We ran DFT (LDA) on wurtzite-type ZnO containing Sn at 4.17% of cation sites and charge-balancing cation vacancies at 4.17% of cation sites (stress-free, one quasi-random Zn44Sn2O48 cell, uniform polarization reversal through the layered hexagonal structure) (remark: the same calculation in r2SCAN+rVV10 missed its lab check; real films switch at far lower fields) and found that its theoretical intrinsic coercivity from the steepest slope of the polarization-reversal path, forward is 11.6 MV/cm and its E_c (intrinsic, max. path slope, backward) is 12.3 MV/cm. When the polar orthorhombic Pca21 phase of ZrO₂ with selenium on 6.25% of the anion sites (stress-free, Zr32O60Se4 cell, uniform polarization reversal with oxygen crossing the cation planes, through Pbcm) is calculated with DFT-r2SCAN (remark: the same calculation in r2SCAN+rVV10 missed its lab check; real films switch at far lower fields), the theoretical intrinsic coercivity from the steepest slope of the polarization-reversal path, forward is 11.7 MV/cm and the E_c (intrinsic, max. path slope, backward) is 11.8 MV/cm. We ran r2SCAN+rVV10 on wurtzite AlN with Li on 2.08% of the cation sites and Ti on 4.17% of the cation sites (stress-free, one quasi-random Al45Ti2LiN48 cell, uniform polarization reversal through the layered hexagonal structure) (remark: this method missed its lab check; real films switch at far lower fields) and found that its theoretical intrinsic coercivity from the steepest slope of the polarization-reversal path, forward is 25.6 MV/cm and its E_c (intrinsic, max. path slope, backward) is 25.6 MV/cm. When polar orthorhombic (Pca21) ZrO2 with Si on 3.12% of the cation sites and Ce on 3.12% of the cation sites (stress-free, one quasi-random Zr30SiCeO64 cell, uniform polarization reversal through the tetragonal structure) is calculated with r2SCAN+rVV10 (remark: this method missed its lab check; the path passes a structure below both polar states; probably an upper bound; real films switch at far lower fields), the theoretical intrinsic coercivity from the steepest slope of the polarization-reversal path, forward is 5.4 MV/cm and the E_c (intrinsic, max. path slope, backward) is 8.9 MV/cm. When polar orthorhombic (Pca21) HfO₂ with Ca on 3.12% of the cation sites and Mo on 3.12% of the cation sites (stress-free, one quasi-random Hf30CaMoO64 cell, uniform polarization reversal with the polar and spacer layers swapping roles) is calculated with r2SCAN+rVV10 (remark: this method missed its lab check; another path to the same state is lower; real films switch at far lower fields), the theoretical intrinsic coercivity from the steepest slope of the polarization-reversal path, forward is 12.9 MV/cm and the E_c (intrinsic, max. path slope, backward) is 13.6 MV/cm. When wurtzite-type Al₀.₇₅Sc₀.₂₅N containing Zr at 6.25% of cation sites and charge-balancing cation vacancies at 2.08% of cation sites ((0001) film at -3% biaxial strain, one quasi-random Al32Sc12Zr3N48 cell, uniform polarization reversal through the layered hexagonal structure) is calculated with r2SCAN+rVV10 (remark: this method missed its lab check; real films switch at far lower fields), the theoretical intrinsic coercivity from the steepest slope of the polarization-reversal path, forward is 32.2 MV/cm and the E_c (intrinsic, max. path slope, backward) is 32.0 MV/cm. When Hf₀.₅Zr₀.₅O₂ in the polar orthorhombic Pca2_1 structure with La replacing 3.12% and Gd replacing 3.12% of the cations, charge-balanced by vacancies on 1.56% of the O sites (stress-free, one quasi-random Hf15Zr15LaGdO63 cell, uniform polarization reversal with the polar and spacer layers swapping roles) is calculated with DFT-PBEsol (remark: the same calculation in r2SCAN+rVV10 missed its lab check; real films switch at far lower fields), the theoretical intrinsic coercivity from the steepest slope of the polarization-reversal path, forward is 9.9 MV/cm and the E_c (intrinsic, max. path slope, backward) is 9.6 MV/cm. We ran DFT (LDA) on polar orthorhombic (Pca21) HfO2 with Sn on 6.25% of the cation sites ((111) film at 0% biaxial strain, one quasi-random Hf30Sn2O64 cell, uniform polarization reversal through the tetragonal structure) (remark: the same calculation in r2SCAN+rVV10 missed its lab check; real films switch at far lower fields) and found that its theoretical intrinsic coercivity from the steepest slope of the polarization-reversal path, forward is 20.3 MV/cm and its E_c (intrinsic, max. path slope, backward) is 19.7 MV/cm. When the polar Pca2₁ phase of HfO₂ with 6.25 cat.% Lu and compensating vacancies on 1.56% of O sites ((001) film at -2% biaxial strain, one quasi-random Hf30Lu2O63 cell, uniform polarization reversal with the polar and spacer layers swapping roles) is calculated with r2SCAN+rVV10 (remark: this method missed its lab check; real films switch at far lower fields), the theoretical intrinsic coercivity from the steepest slope of the polarization-reversal path, forward is 15.2 MV/cm and the E_c (intrinsic, max. path slope, backward) is 13.3 MV/cm. When wurtzite AlN co-doped with Mg (8.33% of cation sites) and Si (8.33% of cation sites) ((0001) film at -2% biaxial strain, one quasi-random Al40Mg4Si4N48 cell, uniform polarization reversal through the layered hexagonal structure) is calculated with DFT-r2SCAN (remark: the same calculation in r2SCAN+rVV10 missed its lab check; real films switch at far lower fields), the theoretical intrinsic coercivity from the steepest slope of the polarization-reversal path, forward is 46.3 MV/cm and the E_c (intrinsic, max. path slope, backward) is 45.9 MV/cm. We ran DFT (LDA) on wurtzite Zn₀.₆₇Mg₀.₃₃O with 4.17% of the anions replaced by S (stress-free, one quasi-random Zn32Mg16O46S2 cell, uniform polarization reversal through the layered hexagonal structure) (remark: the same calculation in r2SCAN+rVV10 missed its lab check; real films switch at far lower fields) and found that its theoretical intrinsic coercivity from the steepest slope of the polarization-reversal path, forward is 12.9 MV/cm and its E_c (intrinsic, max. path slope, backward) is 11.9 MV/cm. We ran DFT (LDA) on the polar Pca2₁ phase of HfO₂ with 3.12 cat.% Mg and compensating vacancies on 1.56% of O sites ((001) film at +2% biaxial strain, one quasi-random Hf31MgO63 cell, uniform polarization reversal with oxygen crossing the cation planes, through Pbcm) (remark: the same calculation in r2SCAN+rVV10 missed its lab check; real films switch at far lower fields) and found that its theoretical intrinsic coercivity from the steepest slope of the polarization-reversal path, forward is 16.8 MV/cm and its E_c (intrinsic, max. path slope, backward) is 16.9 MV/cm.